DFT results

[r2SCAN on HSE06 geometries] beta-Si3N4 [P63/m], P substituting for Si, charge 0, spin 1/2, about C1 symmetry, nucleus: N with 1 P at 1.69 Å and 2 Si at 1.74 to 1.75 Å, 1.69 Å from the atom with the most spin (remark: this charge is never the stable one; in a test radical the isotropic part was over 25% off the all-electron value): isotropic part of the nitrogen-14 hyperfine tensor = 25.0 MHz, dipolar hyperfine coupling T of ¹⁴N (A∥ = A_iso + 2T) = 2.81 MHz